{"formula": "Zr2NbBi", "sg": "P4/mmm", "case": "(110) surface, 10.4 Å film", "xc": "HSE03", "remark": "doubtful: it includes the strain energy of another functional's geometry", "surface energy σ [J m-2]": 1.3}
{"formula": "Co1 Cu1 Ti6 (100)", "sg": "I4/mmm", "case": "10.5 Å film", "xc": "PET-OMat-S (machine-learned potential)", "surface energy σ [J m-2]": 1.6}
{"formula": "Ag1 F5 Fr1 (100)", "sg": "C2/m", "case": "8.9 Å film", "xc": "DFT-PBEsol", "surface energy σ [J m-2]": 0.1}
{"formula": "Al1 Co1 Ir1 Mg1 (110)", "sg": "F4̄3m", "case": "16.8 Å film", "xc": "DFT (r2SCAN)", "remark": "doubtful: it includes the strain energy of another functional's geometry", "surface energy σ [J m-2]": 1.7}
{"formula": "Au1 S4 V2 (100)", "sg": "Imm2", "case": "7.8 Å film", "xc": "PET-OMAD-S (machine-learned potential)", "surface energy σ [J m-2]": 1.2}
{"formula": "Cl3 K2 Rb1 (010)", "sg": "Immm", "case": "6.4 Å film", "xc": "TPSS", "remark": "doubtful: it includes the strain energy of another functional's geometry", "surface energy σ [J m-2]": 0.1}
{"formula": "Ti2Nb", "sg": "I4/mmm", "case": "(001) surface, 8.7 Å film", "xc": "r²SCAN+SOC", "surface energy σ [J m-2]": 1.7}
{"formula": "Hf2CN4", "sg": "P-3m1", "case": "(11-20) surface, 8.8 Å film", "xc": "DFT (r2SCAN)", "surface energy σ [J m-2]": 1.5}
{"formula": "Ag2 In1 S1 Se2 (010)", "sg": "Cc", "case": "18.7 Å film", "xc": "hybrid DFT (HSE06)", "remark": "doubtful: it includes the strain energy of another functional's geometry", "surface energy σ [J m-2]": 0.4}
{"formula": "NiAuIn4", "sg": "P4/mmm", "case": "(101) surface, 11.0 Å film", "xc": "AM05", "remark": "doubtful: it includes the strain energy of another functional's geometry", "surface energy σ [J m-2]": 0.9}
{"formula": "Mo1 O4 Sn1 (110)", "sg": "I4₁md", "case": "4.7 Å film", "xc": "DFT (r2SCAN)", "remark": "not the ground state; doubtful: it includes the strain energy of another functional's geometry", "surface energy σ [J m-2]": 0.6}
{"formula": "Au1 Pd4 Sn1 (100)", "sg": "C2/m", "case": "4.2 Å film", "xc": "DFT-PBEsol", "surface energy σ [J m-2]": 1.7}
{"formula": "As1 Sc1 Se1 (001)", "sg": "Pnma", "case": "4.5 Å film", "xc": "hybrid DFT (HSE06)", "surface energy σ [J m-2]": 0.3}
{"formula": "As1 Ba2 Ga1 Sn1 (100)", "sg": "P2₁/m", "case": "15.0 Å film", "xc": "DFT (r2SCAN)", "surface energy σ [J m-2]": 0.3}
{"formula": "Al1 C1 Cr1 Ta1 (101̄0)", "sg": "P6₃mc", "case": "7.7 Å film", "xc": "AM05", "remark": "doubtful: it includes the strain energy of another functional's geometry", "surface energy σ [J m-2]": 3.3}
{"formula": "La1 Rh2 (101̄0)", "sg": "P6₃/mmc", "case": "4.6 Å film", "xc": "MACE-MPA-0 (machine-learned potential)", "surface energy σ [J m-2]": 1.3}
{"formula": "Ti4Fe", "sg": "I4/m", "case": "(100) surface, 7.1 Å film", "xc": "DFT (r2SCAN)", "surface energy σ [J m-2]": 2.4}
{"formula": "Br5 Fr2 Nb1 Se1 (100)", "sg": "I4mm", "case": "7.6 Å film", "xc": "PET-MAD-S 1.6+D3(BJ) (machine-learned potential)", "surface energy σ [J m-2]": 0.3}
{"formula": "ordered Mg₀.₂₅Zn₀.₇₅Se₀.₂₅Te₀.₇₅ (010)", "sg": "Cm", "case": "4.3 Å film", "xc": "hybrid DFT (HSE06)", "surface energy σ [J m-2]": 0.2}
{"formula": "ordered Ta₀.₅Nb₀.₅C (112̄0)", "sg": "R3m", "case": "6.2 Å film", "xc": "DFT (r2SCAN)", "surface energy σ [J m-2]": 3.4}
{"formula": "CaNiGa4", "sg": "Pmma", "case": "(001) surface, 13.6 Å film", "xc": "DFT (r2SCAN)", "surface energy σ [J m-2]": 0.7}
{"formula": "C4 Hf1 Si1 Ti2 (112̄0)", "sg": "P3m1", "case": "8.4 Å film", "xc": "DFT-PBEsol", "surface energy σ [J m-2]": 1.9}
{"formula": "Y2FeIrGa4", "sg": "Amm2", "case": "(010) surface, 8.4 Å film", "xc": "hybrid DFT (HSE06)", "remark": "not the ground state; doubtful: it includes the strain energy of another functional's geometry", "surface energy σ [J m-2]": 1.4}
{"formula": "Ag1 Ba2 (101)", "sg": "I4/mmm", "case": "11.7 Å film", "xc": "r²SCAN+rVV10", "remark": "doubtful: it includes the strain energy of another functional's geometry", "surface energy σ [J m-2]": 0.6}
{"formula": "Pd1 Ti1 (110)", "sg": "P4/mmm", "case": "15.8 Å film", "xc": "HISS", "remark": "doubtful: it includes the strain energy of another functional's geometry", "surface energy σ [J m-2]": 1.9}
{"formula": "ordered PbSnS₁.₅Se₀.₅ (110)", "sg": "P4mm", "case": "8.8 Å film", "xc": "hybrid DFT (HSE06)", "surface energy σ [J m-2]": 0.2}
{"formula": "As2 Mg1 O6 (112̄0)", "sg": "P3̄1m", "case": "9.6 Å film", "xc": "DFT (r2SCAN)", "surface energy σ [J m-2]": 1.4}
{"formula": "Ge4 Nb1 W1 (100)", "sg": "C2/m", "case": "12.5 Å film", "xc": "optB86b-vdW", "remark": "doubtful: it includes the strain energy of another functional's geometry", "surface energy σ [J m-2]": 1.6}
{"formula": "AuGa", "sg": "P63/mmc", "case": "(10-10) surface, 10.0 Å film", "xc": "HSEsol", "remark": "doubtful: it includes the strain energy of another functional's geometry", "surface energy σ [J m-2]": 0.9}
{"formula": "rhodium metal (Rh)", "sg": "Fm3̄m", "case": "(001) surface plane, 5.7 Å film", "xc": "MEAM (force field)", "surface energy σ [J m-2]": 2.9}
{"formula": "PtAg5", "sg": "P4/mmm", "case": "(110) surface, 6.0 Å film", "xc": "EAM (force field)", "surface energy σ [J m-2]": 1.1}
{"formula": "Mo1 O6 Rh2 (001)", "sg": "P4₂/mnm", "case": "4.5 Å film", "xc": "DFT (r2SCAN)", "surface energy σ [J m-2]": 2.1}